Calculated properties

Q: What does r2SCAN+rVV10 give for Ru incorporated on the Mn sublattice (Ru_Mn) (site 1 of 2) in triclinic MgMn4O6 (P-1) (1 out of 12) (remark: doubtful: it includes the strain energy of another functional's geometry)?
A: The substitutional energy is 3.80 eV.

Task: estimate the PBE result for F incorporated on the N sublattice (F_N) in rock-salt TiN (1 out of 16) (remark: doubtful: it includes the strain energy of another functional's geometry).
Answer: substitutional energy -0.36 eV

Q: What does r²SCAN give for Ta incorporated on the Nb sublattice (Ta_Nb) (next to 6 S) in hexagonal NbSSe (P-6m2) (1 out of 8) (remark: doubtful: it includes the strain energy of another functional's geometry)?
A: The substitutional energy is -0.13 eV.

Task: estimate the SevenNet-l3i5 (machine-learned potential) result for Sn incorporated on the As sublattice (Sn_As) in hexagonal Tl3AsO4 (P6_3) (1 out of 4).
Answer: substitutional energy 1.27 eV

Task: estimate the PBE+D3(BJ) result for substitutional Br (Br_Se) in trigonal Se (1 out of 27) (remark: doubtful).
Answer: substitutional energy 0.14 eV

Task: estimate the PBE+D3 result for P incorporated on the Se sublattice (P_Se) (site 2 of 2) in orthorhombic Zn5S2Se2Te (Imm2) (1 out of 6) (remark: doubtful: it includes the strain energy of another functional's geometry).
Answer: substitutional energy 1.73 eV

Q: What does PET-OMat-S (machine-learned potential) give for Sn substituting for Ga (site 5 of 5) in GaVC2 (P1) (1 in 10)?
A: The substitutional energy is 0.23 eV.

Q: What does LDA give for Ga incorporated on the Si sublattice (Ga_Si) (site 3 of 6) in monoclinic Si6CGe5 (Cm) (1 out of 18)?
A: The substitutional energy is 0.13 eV.